DFT (r2SCAN) gives an O atom (bonded to 3 Ga; 2.85 Å from the defect) at interstitial H (charge +1; as a hydroxyl; nearest metals Ga at 2.3 Å, Ga at 2.3 Å, Ga at 2.5 Å, Ga at 2.5 Å and Ga at 3.1 Å) in amorphous-phase Ga2O3 (remark: such values missed their lab check; a learned potential made the glass) an oxygen-17 quadrupolar coupling C_Q of -4.22 MHz and a quadrupolar asymmetry parameter ηQ of 0.86.
DFT (r2SCAN) predicts that an O atom (bonded to 2 In and 1 Ga; 3.22 Å from the defect) at an O vacancy holding one H (charge +1; as H on metal; the missing O was bonded to 4 In; nearest metals In at 2.0 Å, In at 2.0 Å, In at 2.3 Å, In at 3.6 Å and In at 3.6 Å) in amorphous indium gallium zinc oxide with an atomic ratio of In:Ga:Zn = 5:1:3 (remark: such values missed their lab check; a learned potential made the glass) has an oxygen-17 quadrupolar coupling C_Q of 4.67 MHz and a quadrupolar asymmetry parameter ηQ of 0.30.